Computed values

[RPBE on r²SCAN+rVV10 geometries] Mo/o-Hf0.5Zr0.5O2/Mo stack in short circuit ((001)-oriented Pca2_1 film, (110)-oriented metal), 8 cation planes thick, ordered alloy, bcc Mo strained to fit the film, abrupt single-domain model, polarization counted from cubic fluorite, with Ta in place of all the outermost cations and 1/2 O added for each outermost cation at its top interface, at the bottom electrode (remark: the same calculation in r2SCAN+rVV10 missed its lab check; includes any change in the interface's bonding): change in electron Schottky barrier height on polarization reversal (P away from minus toward the electrode) = 0.15 eV
[r²SCAN+rVV10] Ru/o-Hf0.5Zr0.5O2/Ru stack in short circuit ((111)-oriented Pca2_1 film, (0001)-oriented metal), 6 cation planes thick, ordered alloy, hcp Ru strained to fit the film, abrupt single-domain model, polarization counted from cubic fluorite, with 1/2 O removed and 1/2 N added for each outermost cation at its top interface, at the bottom electrode (remark: this method missed its lab check; includes any change in the interface's bonding): change in electron Schottky barrier height on polarization reversal (P away from minus toward the electrode) = -0.26 eV, n-type SBH difference between polarization states (away from minus toward the electrode, scaled to large film thickness) = -0.25 eV, λ_eff = -0.035 Å